monoclinic Ag3SbS2Se2 in C2 by GGA-PBEsol → cell volume per atom 24.8 Å^3/atom
trigonal Sc3Ag2 in P-3m1 by GGA-PBEsol → bulk elastic modulus 75 GPa
tetragonal In4NP3 in P-4m2 by evGW@r2SCAN → calculated energy gap 0.40 eV
tetragonal Ba2TaSnO6 in P4/mmm, +0.75% strain applied along the [110] axis by r2SCAN+SOC → cell volume per atom 14.5 Å^3/atom
SrThBr6 in C2/m by r2SCAN+D3(BJ) (remark: doubtful) → harmonic average of the effective mass of holes over crystal directions 2.455 m_e
tetragonal Cd5S3Te2 in I-4m2 by PET-MAD-S 1.6 (machine-learned potential) → G_Hill 15.33 GPa, aggregate Young's modulus Y (VRH) 41.71 GPa, C11 77.38 GPa, C12 30.84 GPa, C13 43.82 GPa, C33 56.72 GPa
tetragonal SrCaZn2Cl8 in I-4 by GGA-PBEsol (remark: without LO-TO splitting) → highest-frequency Γ mode without LO–TO splitting 289 cm^-1
TiMoGe in Pmmn by PET-OMAD-S (machine-learned potential) → G_Hill 69.37 GPa, aggregate Young's modulus Y (VRH) 182.6 GPa, Poisson's ratio (Voigt–Reuss–Hill average) 0.316, isotropic aggregate VP 5.795 km s⁻¹, transverse sound velocity vt of the polycrystalline aggregate 3.003 km s⁻¹, θD from the mean sound velocity 400.7 K
AgNi2InSb in P3m1, on the lattice of CoNi2InSb by r²SCAN → phonon contribution to the basal-plane electrical resistivity at room temperature 5.919 uOhm cm, 300 K lattice-scattering resistivity along c 16.51 uOhm cm, electron-phonon coupling constant λ 0.177, mean free path of electrons at room temperature 17.24 nm
RbNaZnS2 in C2/c by r²SCAN → static dielectric constant 9.4
trigonal Sn3S5Se in P3m1, at the lattice parameters of V3S5Se by DFT-LDA → calculated energy gap 0.00 eV
NbWGe2Si2 in Cmmm by HSE → density of states within about 0.2 eV of the Fermi energy 0.213 states/eV per atom
alpha-elemental tantalum by GGA-PBEsol → electron-phonon resistivity at 300 K 12.5 uOhm cm; vs observed: resistivity 12.3 μΩ cm (298 K, electrical conductivity)
hexagonal MnIn in P6/mmm, -1% strain applied along the [11-20] axis by GGA-PBEsol (remark: without LO-TO splitting) → highest-frequency Γ mode without LO–TO splitting 254 cm^-1
trigonal diruthenium trisilicide in P-3m1 by DFT-LDA → heat of formation -0.43 eV/atom
trigonal TlPbGaH6 in P3m1 by PET-MAD-S 1.6 (machine-learned potential) → heat of formation 0.34 eV/atom